DFT results

Calculations on Li3Ag3PbBr8 (space group R-3m) (wavelength: 266, thickness: 1200, diameter: 40, bias: 3, gap: HSE06, bands: semilocal) with HSE06, with r2SCAN's spin-orbit correction yield a computed bandgap of the photodiode absorber of 3.44 eV.